{"compound": "ordered Mg1.5Zn0.5AgF5", "space_group": "Cm", "method": "HSE06", "mean distance from Mg to its 6 nearest neighbours [Å]": 2.011, "mean distance from Zn to its 6 nearest neighbours [Å]": 2.056}
{"compound": "TiNbMo5", "space_group": "Fmm2", "system": "(100) surface, 7.9 Å film", "method": "HSE06", "remark": "doubtful: it includes the strain energy of another functional's geometry", "surface energy [J/m2]": 3.2}
{"compound": "CaMg2Hg3O6", "space_group": "C2/m", "method": "r²SCAN", "static dielectric constant": 8}
{"compound": "BaZnGa2Al", "space_group": "I-4m2", "method": "r2SCAN-L", "density of states within about 0.4 eV of the Fermi level [states/eV per atom]": 0.338}
{"compound": "Ga2SeS", "space_group": "Pm", "method": "rVV10", "volume [Å³/atom]": 24}
{"compound": "Ga5AlP5Sb", "space_group": "Pmm2", "system": "substitutional Sn on the P site (site 2 of 5), 10% Sn-doped", "method": "r²SCAN", "calculated widest gap near the Fermi level [eV]": 0.851, "calculated gap between filled and empty levels [eV]": 0.000}
{"compound": "platinum disulfide (PtS2)", "space_group": "R-3m", "system": "ultrathin sheet, 3L", "method": "HSE06+D3", "ionization energy [eV]": 6.3}
{"compound": "In4PSb3", "space_group": "R3m", "system": "(11-20) surface, 4.5 Å film", "method": "r²SCAN", "calculated band gap [eV]": 1.5}